DFT results

Cl₃Cs₂I₃Pt in R3m | GW (G0W0 from PBE) | computed smallest valence-to-conduction band gap at the same k-point 3.201 eV
Al2AsP in P-4m2 | PBE0 | computed smallest valence-to-conduction band gap at the same k-point 2.878 eV
B₃O₆Y in Ibam, -2.4% biaxial strain in the (100) plane | HSE06@PBE | computed smallest valence-to-conduction band gap at the same k-point 7.449 eV
Cs₆I₄O in R3̄c | DFT-LDA | computed smallest valence-to-conduction band gap at the same k-point 2.281 eV
P₄TlY₃Zn in P4̄3m, at 3 GPa | HSE06@PBE | computed smallest valence-to-conduction band gap at the same k-point 2.128 eV
MoTe₄W in P6̄m2 | DFT-LDA | computed smallest valence-to-conduction band gap at the same k-point 0.922 eV
AlO₄Ta in P4̄m2, at 16 GPa | GW (G0W0 from PBE) | computed smallest valence-to-conduction band gap at the same k-point 4.820 eV
AsGa₂P in P3m1, +3% biaxial strain in the (0001) plane | HSE06@PBE | computed smallest valence-to-conduction band gap at the same k-point 1.236 eV [experiment: GaP0.5As0.5 (alloy, F-43m): smallest direct gap 2.04 eV (polycrystal, 1e+17 carriers per cm³, 300 K, electroreflectance)]
beta-CSi, +2.4% uniaxial strain along [110] | DFT (PBEsol) | computed smallest valence-to-conduction band gap at the same k-point 4.233 eV [experiment: unstrained CSi (cubic, F-43m): smallest direct gap 6.0 eV (300 K)]
cubic AlLaO₃, +1.5% biaxial strain in the (001) plane | hybrid DFT (HSE06) | computed smallest valence-to-conduction band gap at the same k-point 4.818 eV [experiment: unstrained AlLaO3 (perovskite, R-3c): band gap 5.6 eV]
Al₃O₆Sc in P3̄m1, -1% biaxial strain in the (0001) plane | GW (G0W0 from PBE) | computed smallest valence-to-conduction band gap at the same k-point 6.663 eV
AlNbO₄ in I4₁/a | HSE06@PBE | computed smallest valence-to-conduction band gap at the same k-point 5.093 eV